crystal	method	remark	ion-clamped dielectric constant	static permittivity εs
amorphous Ge–As–Sb–Se (21 at.% Ge, 19 at.% As, 22 at.% Sb and 38 at.% Se)	r2SCAN+rVV10	a learned potential made the glass	13.6	23.7
amorphous Ta68Al25Zr7 oxide	r2SCAN+rVV10	a learned potential made the glass	3.90	16.4
amorphous TaZrBaOx (Ta:Zr:Ba = 60:32:8)	r2SCAN+rVV10	a learned potential made the glass	4.45	21.0
amorphous ZrTaHfOx (Zr:Ta:Hf = 65:29:6)	r2SCAN+rVV10	a learned potential made the glass	4.60	22.8
amorphous Ge32Si29Te39	r2SCAN+rVV10	a learned potential made the glass	14.7	20.4
amorphous As–S (21 at.% As and 79 at.% S)	r2SCAN+rVV10	a learned potential made the glass	5.26	6.30
amorphous Si-Al-Hf-O-N (cation ratio Si:Al:Hf = 36:35:29, N/(N+O) = 0.2)	r2SCAN+rVV10	a learned potential made the glass	3.42	10.2
amorphous InZnO (atomic ratio In:Zn:O = 28.6:14.3:57.1)	r2SCAN+rVV10	a learned potential made the glass	4.51	14.6
amorphous Zn31Sn30In29Ga10 oxide	r2SCAN+rVV10	a learned potential made the glass	4.31	14.8
amorphous tantalum bismuth oxide (Bi/(Ta+Bi) = 0.2)	r2SCAN+rVV10	a learned potential made the glass	4.46	24.5
amorphous Ge–Se (9 at.% Ge and 91 at.% Se)	r2SCAN+rVV10	a learned potential made the glass	6.89	9.29
amorphous Ge41As25Se34	r2SCAN+rVV10	a learned potential made the glass	13.1	20.1
amorphous HfTiLuOx (Hf:Ti:Lu = 47:29:24)	r2SCAN+rVV10	a learned potential made the glass	4.60	24.2
amorphous Sb–Se (58 at.% Sb and 42 at.% Se)	r2SCAN+rVV10	a learned potential made the glass	17.8	46.7
amorphous Ge–Si–Te–Se (15 at.% Ge, 21 at.% Si, 56 at.% Te and 8 at.% Se)	r2SCAN+rVV10	a learned potential made the glass	10.3	14.9
amorphous Si-Y-Al-B-O-N (cation ratio Si:Y:Al:B = 43:26:24:7, N/(N+O) = 0.2)	r2SCAN+rVV10	a learned potential made the glass	3.14	9.63
amorphous zirconium titanium oxide (Zr0.89Ti0.11O2)	r2SCAN+rVV10	a learned potential made the glass	4.86	26.1
amorphous InHfSnWOx (In:Hf:Sn:W = 47:27:19:7)	r2SCAN+rVV10	a learned potential made the glass	4.32	17.2
amorphous SiNaOx (Si:Na = 70:30)	r2SCAN+rVV10	a learned potential made the glass	2.20	5.58
amorphous TaHfScOx (Ta:Hf:Sc = 37:36:27)	r2SCAN+rVV10	a learned potential made the glass	4.27	18.8
amorphous Zr44Hf37Ta19 oxide	r2SCAN+rVV10	a learned potential made the glass	4.56	22.3
amorphous Sn-Ga-In-O (cation ratio Sn:Ga:In = 37:35:28)	r2SCAN+rVV10	a learned potential made the glass	4.14	15.1
amorphous Si63B22Zn15 oxide	r2SCAN+rVV10	a learned potential made the glass	2.30	4.96
amorphous zirconium titanium oxide (Zr0.6Ti0.4O2)	r2SCAN+rVV10	a learned potential made the glass	4.96	24.7